Calculated properties

compound  system  theory  remark  result
amorphous indium-gallium oxide (2:1 In:Ga)  In atom (bonded to 5 O and 1 H; to 6 O without the defect; 1.97 Å from the defect) at an O vacancy holding one H (charge +1; as H on metal; the missing O was bonded to 4 In; nearest metals In at 2.2 Å, In at 2.2 Å, In at 2.5 Å, In at 2.6 Å and Ga at 3.6 Å)  r2SCAN  such values missed their lab check, which had only other elements; a learned potential made the glass  quadrupole coupling C_Q of ¹¹⁵In -95 MHz; field-gradient asymmetry η 0.64
the gas-phase dissociation Mo(CO)5(SMe2)⁻ (in loosely held pieces) → Mo(CO)4(SMe2)⁻ + CO  -  ωB97M-V//ωB97X-D3(BJ)  not checked against measurements  dissociation energy at 0 K 1.01 eV
the reactant complex of the gas-phase ligand exchange RhF6 + BCl3 → RhClF5 + BCl2F  quartet  PW6B95-D3(BJ)//ωB97X-D3(BJ)  not checked against measurements  enthalpy at 298 K relative to the separated reactants -112.0 kJ/mol
amorphous In-Zn oxide (In:Zn = 1:5)  O atom (bonded to 4 Zn; 3.99 Å from the defect) at interstitial H (charge -1; as a hydroxyl; nearest metals Zn at 2.4 Å, Zn at 2.6 Å, Zn at 2.7 Å, Zn at 2.9 Å and Zn at 3.0 Å)  HSE06 on r2SCAN geometries  such values missed their lab check; a learned potential made the glass; it may ionize in a larger cell; metals trap two of the electrons, and in HSE06 such forms are almost never as stable as charge +1  quadrupole coupling C_Q of ¹⁷O -1.92 MHz
the reaction O2* → 2 O* on Ru(10-15) precovered with 2.2 tmm per nm²  1.35 nm² cell, tmm: trimethylenemethane  harmonic transition-state theory on RPBE//rev-vdW-DF2  the layer rearranges into a lower form than its reference; counts from the reactant's rearranged layer; the search may have missed a lower arrangement of the layer; no saddle was found on the path  log10 of the backward rate constant in s⁻¹ (300 °C, per site at unit coverages) -16.3
amorphous In-Ga-Zn oxide (In:Ga:Zn = 1:4:1)  Ga atom (bonded to 4 O; 3.32 Å from the defect) at interstitial H (charge +1; as a hydroxyl; nearest metals Ga at 2.4 Å, In at 2.8 Å, Ga at 2.8 Å, Ga at 3.0 Å and In at 3.1 Å)  r2SCAN  not checked against measurements; a learned potential made the glass; without the cell's charged background, about 0.2 eV higher per unit of positive charge; with the core hole its sign may differ  initial-state Ga 1s binding-energy shift (relative to its element's mean in the defect-free film) 0.10 eV; initial-state Ga 1s binding-energy shift (relative to the same atom without the defect) 0.15 eV
pristine Cu(110)  O atom (in CO; bonded to C) of the adsorbed product of the step CoCp(CO)2 → Co(C5H5)(CO)* + CO*, surface coverage 0.93 nm⁻²  r2SCAN ΔSCF on r2SCAN+rVV10 geometries  not checked against measurements; the product may have lower forms  core-level O 1s binding-energy shift (relative to O bonded to C in gaseous CoCp(CO)2, after adding the adsorbate-free surface's work function) -1.65 eV; initial-state part of the O 1s shift (relative to O bonded to C in gaseous CoCp(CO)2, after adding the adsorbate-free surface's work function) 1.25 eV; final-state (screening) part of the O 1s shift (relative to O bonded to C in gaseous CoCp(CO)2, after adding the adsorbate-free surface's work function) -2.90 eV
pristine Al(111)  surface Al atom (bonded to 8 Al, and to O of the adsorbate; level with the adsorbate-free surface's top heavy atom; one of 2 alike) beside the adsorbed product of the step OMe* → H2C=O* + H* (earlier: OMe is adsorbed alone), surface coverage 0.91 nm⁻²  r2SCAN+rVV10  the product may have lower forms  shortest bond length Al-Al 2.71 Å; longest bond length Al-Al 2.89 Å; bond length Al-O (to the adsorbate) 1.87 Å
rearranged form of fluorinated α-Al2O3(1-102), with terminal F and bridging F, after replacing 2.5 O per nm² by 2 F each  periodic surface cell, 1.22 nm² in area  r2SCAN+rVV10  a rebuilt layer, which a real surface needn't reach; from a provisional projection  mean F-Al ICOHP (added F bonded to 2 Al) -5.22 eV; mean F-Al bond order ICOBI (added F bonded to 2 Al) 0.38
reaction Al(CH3CH(CH2)CH3)(Cp)* → Al(Cp)* + CH3CH(CH2)CH3* on Al/Cu-terminated θ-CuAl2(101)  -  harmonic transition-state theory on RPBE//rev-vdW-DF2  -  log10 of the forward rate constant in s⁻¹ (200 °C) 6.6; log10 of the forward rate constant in s⁻¹ (300 °C) 7.6; log10 of the forward rate constant in s⁻¹ (400 °C) 8.4; log10 of the backward rate constant in s⁻¹ (300 °C, per site at unit coverages) 2.4
gas-phase oxidative addition RhCp + SiHCl3 → RhH(SiCl3)Cp  -  ωB97X-D3(BJ)  an atom bridges the metal and another atom in the product  Si-H distance (broken bond, in the product) 2.25 Å; Si-H Mayer bond order (broken bond, in the product) 0.16; Rh-Si distance (new bond in the product) 2.18 Å; Rh-Si Mayer bond order (new bond in the product) 0.99; Rh-H distance (new bond in the product) 1.56 Å; Rh-H Mayer bond order (new bond in the product) 0.76
clean (001) face of HfO2 in the monoclinic phase  C atom (bonded to H and 2 C; one of 5 alike) of intact adsorbed aniline, surface coverage 0.95 nm⁻²  HSE06 ΔSCF on r2SCAN+rVV10 geometries  not checked against measurements; the surface is metastable, as it has a lower form  core-level C 1s binding-energy shift (relative to C bonded to H and 2 C in gaseous aniline, a mean over 5 such atoms) 0.42 eV